Computed values

crystal, symmetry, system, method, remark, result
Cs2PbO2, P-1, -, DFT-LDA, -, calculated band gap 1.73 eV
Hf3W3C4Si2, P3m1, "V_Hf^0 center (site 3 of 3), 48-atom simulation cell, with respect to the elemental phases", MACE-MPA-0 (machine-learned potential), -, formation energy 6.02 eV
Ti5FeN6, C2/m, "neutral N vacancy (site 2 of 2), 36-atom cell, from the pure elements", r2SCAN+rVV10, not the ground state, formation energy 2.84 eV
V4In2CN, P-3m1, -, DFT-LDA, -, density of states within about 0.4 eV of the Fermi level 0.786 states/eV per atom
H4MnO2Cl2, C2/m, -, DFT-LDA, not the ground state, net magnetic moment 0.56 μB/atom
D019 Co3Pt(0001) surface, P6_3/mmc, thickness t = 6.1 Å, CHGNet 0.3.0 (machine-learned potential), -, surface energy 1.19 J/m2
TaRhCuGa(110) surface, F-43m, thickness t = 4.3 Å, optB88-vdW, -, calculated band gap 0.00 eV
Mg2Rh, I4/mcm, "Cd_Mg center, 1 of 16 replaced", optB88-vdW, -, density of states within about 0.4 eV of the Fermi level 0.409 states/eV per atom
BaIrPtS2O4, C2, -, DFT (PBEsol), -, net magnetic moment 0.14 μB/atom
SrAgCu(100) surface, I-4m2, thickness t = 4.3 Å, HISS, -, work function 3.26 eV
Sr2TaO4(100) surface, I4/mmm, thickness t = 6.0 Å, r2SCAN+D3(BJ)-ATM, -, work function 2.58 eV
In6PAs2Sb3, Cm, "V_As^0 center (site 2 of 2), 24-atom simulation cell, with respect to the elemental phases", optB86b-vdW, doubtful: it includes the strain energy of another functional's geometry, formation energy 1.81 eV
pyrite-type SiN2, -, "Ag_Si center, 1 of 16 replaced", PET-OMat-S (machine-learned potential), -, substitution energy 7.18 eV
Zn2SSe, Cm, "V_Se^0 center (site 2 of 4), supercell size: 32 atoms", rev-vdW-DF2, -, calculated widest gap near the Fermi level 1.613 eV; calculated gap between filled and empty levels 1.613 eV
Rb2CaZn2Se4, C2/m, -, SevenNet-0 (machine-learned potential), -, shear modulus (Hill average) 10.77 GPa; Young's modulus (Hill average) 27.73 GPa; Poisson's ratio (Hill average) 0.287; longitudinal speed of sound in a polycrystal 2.942 km/s; transverse speed of sound in a polycrystal 1.608 km/s; elastic Debye temperature 173.5 K
In2S3(010) surface, Fddd, thickness t = 8.0 Å, r2SCAN meta-GGA, -, surface energy 0.35 J/m2